First-principles data

Within B3LYP-D4/C-PCM, the second intermediate in the aqueous cleavage of the Y-O bond of Y(OH)2(H2O)-OSi(OH)3 (a cluster model of a silicate of Y) by H2O2 (keeping its O-O bond) (3 further explicit waters, etchant at 1 mol/L, a path on which the metal first binds the new group; at this point: with the bond whole and a new group other than water on the metal) is found to have an Y–O(leaving group) distance of 2.322 angstrom.
the fourth transition state in the aqueous cleavage of the Y-O bond of YCl2(H2O)-OY(OH)2(H2O) (a cluster model of Y2O3) by H2O2 (keeping its O-O bond) (3 further explicit waters, etchant at 1 mol/L, a path on which the metal first binds the new group; at this point: Y-O breaks) was studied in B3LYP-D4/C-PCM, where its Y–O(leaving group) distance equals 3.231 angstrom and its imaginary frequency magnitude equals 80 cm^-1.
the second intermediate in the aqueous cleavage of the Y-O bond of Y(OH)2(H2O)-OSi(OH)3 (a cluster model of a silicate of Y) by F⁻ (3 further explicit waters, etchant at 1 mol/L, a path on which the metal first binds the new group; at this point: with the bond whole and a new group other than water on the metal) was studied in B3LYP-D4/C-PCM, where its Y–O(leaving group) distance equals 2.485 angstrom, its Y–F bond distance (new bond) equals 2.113 angstrom and its angle between the newly bound group and the leaving group at the reaction center equals 172 deg.
Within ωB97X-D3(BJ), gaseous YO⁺ (singlet, cation of: yttrium monoxide) is found to have a distance between Y and O of 1.737 angstrom.
transition state 1 in the aqueous-phase Y–O scission of the Y2O3 model cluster Y(OH)2(H2O)-OY(OH)2(H2O) by HCl (3 further explicit waters, etchant at 1 mol/L, its parts already together, a path on which the metal first binds the new group; at this point: Y-Cl forms) was studied in B3LYP-D4/C-PCM, where its Y–O(leaving group) distance equals 2.287 angstrom, its imaginary frequency magnitude equals 57 cm^-1, its r(Y–Cl, forming) equals 3.339 angstrom and its bond angle between the attacking and departing groups equals 76 deg.
the second transition state for Y–O bond cleavage in the Y2O3 cluster model YF2(H2O)-OY(OH)2(H2O) by HF and H3O⁺ in aqueous solution (3 further explicit waters, etchant at 1 mol/L, its parts already together, a path on which the metal first binds the new group; at this point: Y-O breaks) was studied in B3LYP-D4/C-PCM, where its Y–O(leaving group) distance equals 3.192 angstrom and its imaginary frequency magnitude equals 92 cm^-1.
the initial intermediate in aqueous-phase Y–O bond breaking by H3PO4 in the YCl2(H2O)–OY(OH)2(H2O) cluster model of Y2O3 (3 further explicit waters, etchant at 1 mol/L, a path on which the metal first binds the new group; at this point: with the bond whole and a new group other than water on the metal) was studied in B3LYP-D4/C-PCM, where its Y–O(leaving group) distance equals 2.276 angstrom.
the second transition state for Y–O bond cleavage in the Y2O3 cluster model Y(OH)2(H2O)-OY(OH)2(H2O) by HF and H3O⁺ in aqueous solution (3 further explicit waters, etchant at 1 mol/L, its parts already together, a path on which the metal first binds the new group; at this point: 2 H transfers) was studied in B3LYP-D4/C-PCM, where its Y–O(leaving group) distance equals 2.490 angstrom and its imaginary frequency magnitude equals 718 cm^-1.
the third transition state in the aqueous cleavage of the Y-O bond of Y(OH)2(H2O)-OSi(OH)3 (a cluster model of a silicate of Y) by HF with H3O⁺ (3 further explicit waters, etchant at 1 mol/L, its parts already together, a path on which the metal first binds the new group; at this point: Y-O breaks) was studied in B3LYP-D4/C-PCM, where its Y–O(leaving group) distance equals 3.060 angstrom and its imaginary frequency magnitude equals 75 cm^-1.
Within B3LYP-D4/C-PCM, transition state 1 in the aqueous-phase Y–O scission of the Y2O3 model cluster Y(OH)F(H2O)-OY(OH)2(H2O) by H3PO4 (3 further explicit waters, etchant at 1 mol/L, a path on which the metal first binds the new group; at this point: Y-O forms) is found to have an Y–O(leaving group) distance of 2.253 angstrom, an imaginary frequency magnitude of 73 cm^-1, a r(Y–O, forming) of 3.235 angstrom and a bond angle between the attacking and departing groups of 79 deg.
the third transition state in the aqueous cleavage of the Y-O bond of Y(OH)2(H2O)-OSi(OH)3 (a cluster model of a silicate of Y) by H2O2 (keeping its O-O bond) (3 further explicit waters, etchant at 1 mol/L, a path on which the metal first binds the new group; at this point: 2 H transfers) was studied in B3LYP-D4/C-PCM, where its Y–O(leaving group) distance equals 2.403 angstrom and its imaginary frequency magnitude equals 1073 cm^-1.
Within B3LYP-D4/C-PCM, the first transition state in the aqueous cleavage of the Y-O bond of YCl2(H2O)-OY(OH)2(H2O) (a cluster model of Y2O3) by H2O2 (keeping its O-O bond) (3 further explicit waters, etchant at 1 mol/L, a path on which the metal first binds the new group; at this point: Y-O forms) is found to have an Y–O(leaving group) distance of 2.328 angstrom, an imaginary frequency magnitude of 78 cm^-1, a r(Y–O, forming) of 3.284 angstrom and a bond angle between the attacking and departing groups of 76 deg.
the third intermediate in the aqueous cleavage of the Y-O bond of Y(OH)2(H2O)-OY(OH)2(H2O) (a cluster model of Y2O3) by H3PO4 (3 further explicit waters, etchant at 1 mol/L, a path on which the metal first binds the new group; at this point: with the bond whole and a new group other than water on the metal) was studied in B3LYP-D4/C-PCM, where its Y–O(leaving group) distance equals 2.283 angstrom.
Within B3LYP-D4/C-PCM, the 2nd TS of Y-O scission in Y2O3 wet etching (etchant HF, water solvent, cluster model YCl2(H2O)-OY(OH)2(H2O)) (3 further explicit waters, etchant at 1 mol/L, a path on which the metal first binds the new group; at this point: 2 H transfers) is found to have an Y–O(leaving group) distance of 2.470 angstrom and an imaginary frequency magnitude of 873 cm^-1.
Within B3LYP-D4/C-PCM, the first intermediate in the cleavage of the Y–O bond of the Y2O3 cluster model YF2(H2O)-OY(OH)2(H2O) by HF2⁻ in water (3 further explicit waters, etchant at 1 mol/L, a path on which the metal first binds the new group; at this point: with the bond whole and a new group other than water on the metal) is found to have an Y–O(leaving group) distance of 2.303 angstrom.
the transition state in the aqueous cleavage of the Y-O bond of Y(OH)2(H2O)-OSi(OH)3 (a cluster model of a silicate of Y) by OH⁻ (3 further explicit waters, etchant at 1 mol/L, hydrolysis; at this point: Y-O breaks) was studied in B3LYP-D4/C-PCM, where its Y–O(leaving group) distance equals 3.190 angstrom and its imaginary frequency magnitude equals 85 cm^-1.